Simulation summary

BiPd4Pt (space group C2/m, monoclinic), (100) slab, 9.3 Å thick layer; HSE06; computed band gap: 0.0 eV
ClNa; HSE06@PBE; computed band gap: 6.5 eV; vs expt.: band gap 8.5 eV (ClNa type)
Mg5Zn (space group P4/mmm, tetragonal), (110) slab, 6.7 Å thick layer; HSE06; computed band gap: 0.0 eV
Ta2NbSiC4 (space group P3m1); SOGGA; computed band gap: 0.0 eV
AlCo2Ti (space group Imm2, orthorhombic); PBEsol; computed band gap: 0.0 eV
BV (space group Pnma, orthorhombic), (001) slab, 4.3 Å thick layer; PBEsol; computed band gap: 0.0 eV; vs expt.: bulk BV (Cmcm): band gap 0 eV (metallic, no gap)
LiSSb (space group P2_1/m, monoclinic), (010) slab, 15.2 Å thick layer; HSE06; computed band gap: 0.0 eV
Au2Nb (space group P6/mmm, hexagonal), (11-20) slab, 11.6 Å thick layer; HSE06; computed band gap: 0.0 eV
BMn2Rh6 (space group Fm-3m, cubic), (111) slab, 13.4 Å thick layer; HSE06; computed band gap: 0.0 eV
HfS4Sr2 (space group Pbam, orthorhombic), (100) slab, 18.2 Å thick layer; HSE12s+SOC; computed band gap: 2.5 eV
NpOs2Si2 (space group I4/mmm, tetragonal); HSE06; computed band gap: 0.0 eV
ScNbN2 (space group P63/mmc), (11-20) surface, 7.6 Å film; HSE06 (remark: doubtful: the k-points may have missed a band edge, or a crossing of bands); computed band gap: 0.2 eV
HfN3Y2 (space group P-3m1, trigonal), (11-20) slab, 10.0 Å thick layer; HSE06; computed band gap: 0.0 eV
PbGeSi14C4 (space group P1); HSE06 (remark: doubtful); computed band gap: 0.3 eV
LaRh2NiGa4 (space group R-3m); r²SCAN+rVV10; computed band gap: 0.0 eV
Ag2BiIn3 (space group Fmm2, orthorhombic); HSE06; computed band gap: 0.0 eV